{"compound": "P63/mmc Ti(10-11) on P4mm BaTiO3(100)", "method": "r²SCAN+rVV10", "minimum atom–atom distance between film and substrate [Å]": 2.00, "interface dipole Δ [eV]": -0.30}
{"compound": "monoclinic TaSb₂ (201̄)/zircon-type ZrSiO₄ (110) stack", "method": "r²SCAN+rVV10", "minimum atom–atom distance between film and substrate [Å]": 2.16, "interface dipole Δ [eV]": 0.18}
{"compound": "Fd-3m LaRh2(111) on P63mc BeO(0001)A", "method": "r²SCAN+rVV10", "minimum atom–atom distance between film and substrate [Å]": 2.18, "interface dipole Δ [eV]": 0.48}
{"compound": "fcc Ag (111)/rhombohedral RbDyO₂ (101̄4) stack", "method": "r²SCAN+rVV10", "minimum atom–atom distance between film and substrate [Å]": 2.37, "interface dipole Δ [eV]": 2.18}
{"compound": "trigonal Ti₂O (011̄1)/tetragonal Si₃Ge (210) [diamond structure (310)] stack", "method": "r²SCAN+rVV10", "minimum atom–atom distance between film and substrate [Å]": 2.43, "interface dipole Δ [eV]": -1.27}
{"compound": "Fm-3m TaC(100) on P63/mmc MoTe2(0001)", "method": "r²SCAN+rVV10", "minimum atom–atom distance between film and substrate [Å]": 3.07, "interface dipole Δ [eV]": -0.57}
{"compound": "tetragonal TiAl₃ (101)/hexagonal MnTe (0001) stack", "method": "r²SCAN+rVV10", "minimum atom–atom distance between film and substrate [Å]": 2.60, "interface dipole Δ [eV]": -0.81}
{"compound": "ZrSi2-type HfGe₂ (010)/tetragonal Ba₂CaWO₆ (110) stack", "method": "r²SCAN+rVV10", "minimum atom–atom distance between film and substrate [Å]": 2.00, "interface dipole Δ [eV]": 1.10}
{"compound": "hexagonal LaCu₂ (0001)/chalcopyrite AgAlTe₂ (101) stack", "method": "r²SCAN+rVV10", "minimum atom–atom distance between film and substrate [Å]": 3.13, "interface dipole Δ [eV]": -1.45}
{"compound": "hexagonal La (0001)/monoclinic YTaO₄ (001) stack", "method": "r²SCAN+rVV10", "minimum atom–atom distance between film and substrate [Å]": 2.32, "interface dipole Δ [eV]": -0.25}
{"compound": "cubic ScS (100)/orthorhombic InS (100) stack", "method": "r²SCAN+rVV10", "minimum atom–atom distance between film and substrate [Å]": 2.38, "interface dipole Δ [eV]": -2.74}
{"compound": "monoclinic Nb₆C₅ (021)/cubic PbTiO₃ (100) stack", "method": "r²SCAN+rVV10", "minimum atom–atom distance between film and substrate [Å]": 2.03, "interface dipole Δ [eV]": -0.34}
{"compound": "Fm-3m ZrN(100) on Ia-3 Lu2O3(100)", "method": "r²SCAN+rVV10", "minimum atom–atom distance between film and substrate [Å]": 2.06, "interface dipole Δ [eV]": 0.59}
{"compound": "cubic TiN (100)/cubic CrN (100) stack", "method": "r²SCAN+rVV10", "minimum atom–atom distance between film and substrate [Å]": 2.10, "interface dipole Δ [eV]": -0.64}
{"compound": "orthorhombic ScGe (010)/orthorhombic Rb₂P₃ (011) stack", "method": "r²SCAN+rVV10", "minimum atom–atom distance between film and substrate [Å]": 2.63, "interface dipole Δ [eV]": 1.70}
{"compound": "Fm-3m Al(100) on Cmc21 Mg2PN3(100)", "method": "r²SCAN+rVV10", "minimum atom–atom distance between film and substrate [Å]": 1.94, "interface dipole Δ [eV]": 2.44}
{"compound": "hexagonal Hf (0001)/hexagonal Na₃Sb (0001) stack", "method": "r²SCAN+rVV10", "minimum atom–atom distance between film and substrate [Å]": 2.93, "interface dipole Δ [eV]": 2.69}
{"compound": "trigonal NiTe₂ (0001)/cubic SrMg (111) stack", "method": "r²SCAN+rVV10", "minimum atom–atom distance between film and substrate [Å]": 2.77}
{"compound": "fcc Pt (100)/tetragonal HgCdTe₂ (001) [zincblende (100)] stack", "method": "r²SCAN+rVV10", "minimum atom–atom distance between film and substrate [Å]": 2.57, "interface dipole Δ [eV]": 1.12}
{"compound": "I4/mmm ZrH2(101) on I-42d CaGeN2(110)", "method": "r²SCAN+rVV10", "minimum atom–atom distance between film and substrate [Å]": 2.03, "interface dipole Δ [eV]": 0.62}
{"compound": "AlB2-type ThNi₂ (101̄1)/tetragonal MgF₂ (100) stack", "method": "r²SCAN+rVV10", "minimum atom–atom distance between film and substrate [Å]": 2.50, "interface dipole Δ [eV]": -0.54}
{"compound": "Pm-3m MgPd(110) on P42/nmc ZrO2(100)", "method": "r²SCAN+rVV10", "minimum atom–atom distance between film and substrate [Å]": 2.00, "interface dipole Δ [eV]": 1.25}
{"compound": "tetragonal MoO₂ (100)/β-TeO₃ (011̄2) stack", "method": "r²SCAN+rVV10", "minimum atom–atom distance between film and substrate [Å]": 1.68, "interface dipole Δ [eV]": -2.71}
{"compound": "tetragonal Nb₃Si₂ (100)/tetragonal CuAlS₂ (101) stack", "method": "r²SCAN+rVV10", "minimum atom–atom distance between film and substrate [Å]": 2.23, "interface dipole Δ [eV]": -1.11}
{"compound": "hexagonal ZrNi₃ (101̄0)/trigonal Se (101̄0) stack", "method": "r²SCAN+rVV10", "minimum atom–atom distance between film and substrate [Å]": 2.26, "interface dipole Δ [eV]": -0.03}
{"compound": "hexagonal Hf (0001)/tetragonal TlInTe₂ (100) stack", "method": "r²SCAN+rVV10", "minimum atom–atom distance between film and substrate [Å]": 2.78, "interface dipole Δ [eV]": -0.09}
{"compound": "cubic ScPt₃ (100)/orthorhombic Ba₂PdF₆ (100) stack", "method": "r²SCAN+rVV10", "minimum atom–atom distance between film and substrate [Å]": 1.98, "interface dipole Δ [eV]": 0.00}
{"compound": "tetragonal NbP (101)/tetragonal InGaAs₂ (100) [zincblende (110)] stack", "method": "r²SCAN+rVV10", "minimum atom–atom distance between film and substrate [Å]": 2.39, "interface dipole Δ [eV]": -0.17}
{"compound": "Pm-3m NiAl(110) on I-42m Cu2CdSnTe4(001)", "method": "r²SCAN+rVV10", "minimum atom–atom distance between film and substrate [Å]": 2.44, "interface dipole Δ [eV]": 0.16}
{"compound": "rhombohedral SrCN₂ (011̄2)/rhombohedral NdAlO₃ (011̄2) stack", "method": "r²SCAN+rVV10", "minimum atom–atom distance between film and substrate [Å]": 2.34}
{"compound": "fcc Au (100)/P-AuBr (001) stack", "method": "r²SCAN+rVV10", "minimum atom–atom distance between film and substrate [Å]": 3.12, "interface dipole Δ [eV]": 0.60}
{"compound": "tetragonal NbP (101)/hexagonal Sc₂O₂S (0001) stack", "method": "r²SCAN+rVV10", "minimum atom–atom distance between film and substrate [Å]": 2.04, "interface dipole Δ [eV]": 0.39}